First-principles data

BLYP run on BaAl4 [I4/mmm], +1.5% uniaxial strain parallel to [001] finished: V/N = 25.8 Å³/atom
PBE run on VRuNiSi [I-4m2], at 16 GPa finished: V/N = 11.8 Å³/atom